the gas-phase reaction AlH2(dmap) → AlH2(CH3NCH2CH(CH3)O) + CH3 (dmap: 1-dimethylamino-2-propoxide) was studied in a collision-limit estimate on r2SCAN-D4//PBE0-D3(BJ) with Lindemann falloff (remark: not checked against measurements), where its log10 of an upper bound on the rate constant in s⁻¹ at 300 °C, in 100 Pa of N₂ equals -5.7.
Within a collision-limit estimate on CCSD(T)//PBE0-D3(BJ) with Lindemann falloff, the gas-phase reaction Al(CH3CH(CH2)CH3)2I → Al(CH3CH(CH2)CH3)(CH3CHCH2)I + CH3 (remark: not checked against measurements) is found to have a log10 of an upper bound on the rate constant in s⁻¹ at 300 °C, in 100 Pa of N₂ of -10.2.
Within a collision-limit estimate on r2SCAN-D4//PBE0-D3(BJ) with Lindemann falloff, the gas-phase reaction Mo(N(CH3)2)4 → Mo(N(CH3)2)3(CH3N) + CH3 (remark: not checked against measurements) is found to have a log10 of an upper bound on the rate constant in s⁻¹ at 300 °C, in 100 Pa of N₂ of 6.6.
Within transition-state theory on ωB97M(2)//PBE0-D3(BJ) with Lindemann falloff, the gas-phase reaction Zn(C2H5)(acac) → Zn(C2H5)(CH3) + CH3C(O)CHCO (acac: acetylacetonate) (remark: the same calculation in ωB97M-V missed its lab check on main-group rates; a bond opens before this saddle, over an unknown barrier) is found to have a log10 of an upper bound on the rate constant in s⁻¹ at 300 °C, in 100 Pa of N₂ of -8.6.